First-principles data

| Crystal | Symmetry | Functional | Calculated VBM–CBM gap [eV] |
|---|---|---|---|
| GaAlN2 | I-42d | HSE | 4.28 |